1. bare RuAl(110), ordered monolayer of the phosphonic acid C12H24F3O3P (R-PO(OH)2 → RPO3H* + ½ H2, R = 12,12,12-trifluorododecyl), 3.99 molecules per nm², 1 per cell: r2SCAN+rVV10 on rev-vdW-DF2 geometries (remark: not checked against measurements; r2SCAN+rVV10's magnetism here may be an artefact) reaction energy per molecule (from the uncoated surface and the gas, negative if favourable) -2.97 eV, work function of the uncoated surface 4.81 eV
2. bare Ni(111), ordered monolayer of the phosphonic acid C12H24F3O3P (R-PO(OH)2 → RPO3H* + ½ H2, R = 12,12,12-trifluorododecyl), 3.21 molecules per nm², 1 per cell: optB88-vdW on rev-vdW-DF2 geometries (remark: not checked against measurements) reaction energy per molecule (from the uncoated surface and the gas, negative if favourable) -2.96 eV
3. bare rutile TiO₂(110), ordered monolayer of the thiol C12H23F3S (R-SH → RS* + H*, R = 12,12,12-trifluorododecyl, H* on a surface anion), surface density 2.61 molecules per nm², 1 in each cell: BEEF-vdW on rev-vdW-DF2 geometries (remark: not checked against measurements; sensitive to the slab's thickness) reaction energy per molecule (from the uncoated surface and the gas, negative if favourable) -1.26 eV
4. unmodified palladium (111), ordered monolayer of the phosphonic acid C8H19O3P (R-PO(OH)2 → RPO3H* + ½ H2, R = octyl), surface density 5.09 molecules per nm², 1 in each cell: BEEF-vdW on rev-vdW-DF2 geometries (remark: not checked against measurements; r2SCAN+rVV10's magnetism here may be an artefact) reaction energy per molecule (from the uncoated surface and the gas, negative if favourable) -0.59 eV, work function of the uncoated surface 5.48 eV
5. bare rutile GeO₂(110), ordered monolayer of the amine C6H7N (R-NH2 → RNH2*, R = phenyl), surface density 2.8 molecules per nm², 1 in each cell: BEEF-vdW on rev-vdW-DF2 geometries (remark: not checked against measurements; sensitive to the slab's thickness) reaction energy per molecule (from the uncoated surface and the gas, negative if favourable) -1.43 eV
6. unmodified rhodium (111), ordered monolayer of the alcohol C10H5F17O (R-OH → RO* + ½ H2, R = 1H,1H,2H,2H-perfluorodecyl), surface density 3.22 molecules per nm², 2 in each cell: BEEF-vdW on rev-vdW-DF2 geometries (remark: not checked against measurements) reaction energy per molecule (from the uncoated surface and the gas, negative if favourable) -0.80 eV, work function of the uncoated surface 5.36 eV
7. unmodified iridium (111), ordered monolayer of the thiol C10H5F17S (R-SH → RS* + ½ H2, R = 1H,1H,2H,2H-perfluorodecyl), surface density 3.14 molecules per nm², 2 in each cell: optB88-vdW on rev-vdW-DF2 geometries (remark: not checked against measurements; a thicker slab probably binds a little more strongly) reaction energy per molecule (from the uncoated surface and the gas, negative if favourable) -2.77 eV
8. bare tetragonal SrTiO3(001), TiO2-ended, ordered monolayer of the phosphonic acid C12H27O3P (R-PO(OH)2 → RPO3H* + H*, R = dodecyl, H* on a surface anion), surface density 4.95 molecules per nm², 3 in each cell: rev-vdW-DF2 (remark: not checked against measurements; a proton has passed between the heads, so the equation gives their average form) reaction energy per molecule (from the uncoated surface and the gas, negative if favourable) -3.39 eV, reaction energy per area (from the uncoated surface and the gas, negative if favourable) -16.8 eV/nm²
9. unmodified copper (100), ordered monolayer of the sulfonic acid C4H10O3S (R-SO3H → RSO3* + ½ H2, R = butyl), surface density 4.51 molecules per nm², 2 in each cell: r2SCAN+rVV10 on rev-vdW-DF2 geometries (remark: not checked against measurements) reaction energy per molecule (from the uncoated surface and the gas, negative if favourable) -1.98 eV, work function of the uncoated surface 4.65 eV
10. unmodified ZrO₂(001) in the monoclinic phase, ordered monolayer of C6H6O (R-OH → RO* + H*, R = phenyl, H* on a surface anion), surface density 2.48 molecules per nm², 2 in each cell: r2SCAN+rVV10 on rev-vdW-DF2 geometries (remark: not checked against measurements; the surface may rebuild to a lower form) reaction energy per molecule (from the uncoated surface and the gas, negative if favourable) -2.37 eV
11. clean alpha-Al₂O₃ (1-102), ordered monolayer of the carboxylic acid C11H5F17O2 (R-COOH → RCOO* + H*, R = 1H,1H,2H,2H-perfluorodecyl, H* on a surface anion), surface density 2.74 molecules per nm², 2 in each cell: rev-vdW-DF2 (remark: not checked against measurements) reaction energy per molecule (from the uncoated surface and the gas, negative if favourable) -3.63 eV, reaction energy per area (from the uncoated surface and the gas, negative if favourable) -10.0 eV/nm²
12. bare hexagonal La2O3(0001), ordered monolayer of the amine C6H7N (R-NH2 → RNH2*, R = phenyl), 3.74 molecules per nm², 2 per cell: optB88-vdW on rev-vdW-DF2 geometries (remark: not checked against measurements) reaction energy per molecule (from the uncoated surface and the gas, negative if favourable) -1.19 eV
13. unmodified gold (111), ordered monolayer of the phosphonic acid C6H2F5O3P (R-PO(OH)2 → RPO3H* + ½ H2, R = pentafluorophenyl), surface density 2.75 molecules per nm², 1 in each cell: r2SCAN+rVV10 on rev-vdW-DF2 geometries (remark: not checked against measurements; without the herringbone reconstruction) reaction energy per molecule (from the uncoated surface and the gas, negative if favourable) -0.83 eV, work function of the uncoated surface 5.28 eV
14. unmodified ruthenium (0001), ordered monolayer of C6H6O (R-OH → RO* + ½ H2, R = phenyl), surface density 4.54 molecules per nm², 2 in each cell: rev-vdW-DF2 (remark: not checked against measurements) reaction energy per molecule (from the uncoated surface and the gas, negative if favourable) -1.03 eV, reaction energy per area (from the uncoated surface and the gas, negative if favourable) -4.7 eV/nm², work function of the uncoated surface 5.33 eV
15. unmodified silver (111), ordered monolayer of the thiol C7H8S (R-SH → RS* + ½ H2, R = benzyl), surface density 3.97 molecules per nm², 2 in each cell: BEEF-vdW on rev-vdW-DF2 geometries (remark: not checked against measurements; without the metal adatoms that real thiolates bind) reaction energy per molecule (from the uncoated surface and the gas, negative if favourable) -0.70 eV
16. clean RuO₂(110), ordered monolayer of the carboxylic acid C7H6O2 (R-COOH → RCOO* + H*, R = phenyl, H* on a surface anion), surface density 2.55 molecules per nm², 1 in each cell: optB88-vdW on rev-vdW-DF2 geometries (remark: not checked against measurements; r2SCAN+rVV10's magnetism here may be an artefact; without spin, though the layer may be magnetic) reaction energy per molecule (from the uncoated surface and the gas, negative if favourable) -3.08 eV